In4SnO8 (C2/m)
functional: r²SCAN
computed smallest direct gap: 1.746 eV